{"compound": "triclinic Au₂Ga₁₃", "space_group": "P1̄", "method": "r²SCAN", "nearest neighbours (Ga–Ga) [Å]": 2.60, "nearest neighbours (Au–Ga) [Å]": 2.61}